Calculated properties

formula & space group & system & theory & remark & result \\
\hline
Zr3Se2S4 & - & two-dimensional crystal & HSE03 & - & electron affinity (EA) 5.1 eV \\
MnPbCl2I2 & P2/m & two-dimensional crystal, thickness 1 layer & PBE+D3(BJ) & - & magnetization M 0.8 Bohr magnetons per atom \\
TaLaO4(0 1 0) surface & C2/c & 5.7 Å thick film & PBEsol & - & γ_surf 1.1 J/m^2 \\
VTiSi4(0 1 0) surface & Amm2 & 3.5 Å thick film & PBEsol & - & average nearest-neighbor distance 2.443 Å; height difference between the highest and lowest nuclei in the film 2.720 Å; minimum distance between any two atoms 2.377 Å \\
BiBaO2Br(1 0 0) surface & I4mm & 8.1 Å thick film & SCAN & doubtful: it includes the strain energy of another functional's geometry & γ_surf 0.6 J/m^2 \\
GaIn5PSb2As3 & Cm & - & WC & - & V/N 29 Å³/atom \\
AlBN2 & Cm & (010) surface, 4.0 Å film & HSE06@PBE & - & computed minimum direct band gap 2.470 eV \\
RbO3Cl(11-20) surface & R3m & 9.1 Å thick film & HSE06@PBE & - & computed band gap Eg 6.5 eV \\